Q: What does DFT-PBEsol give for the Ga(Al) defect (site 1 of 2) in Al2InS6Sc (#146) (sublattice concentration 1/8)?
A: The energy of substitution is 1.32 eV.

Task: estimate the PBE+D3(BJ) result for the Ge(Bi) defect in Al3BiO6 (#146) (sublattice concentration 1/4) (remark: doubtful: it includes the strain energy of another functional's geometry).
Answer: energy of substitution 0.50 eV

Q: What does DFT-r2SCAN give for Br substituting for Te (site 2 of 4) in TaW3Se4Te4 (P3m1) (1 in 12) (remark: doubtful: it includes the strain energy of another functional's geometry)?
A: The energy of substitution is 0.77 eV.

Task: estimate the PET-MAD-S 1.6 (machine-learned potential) result for the As(Ge) defect (site 6 of 6) in ordered Si0.5Ge0.5 (#1) (sublattice concentration 1/24).
Answer: energy of substitution 0.22 eV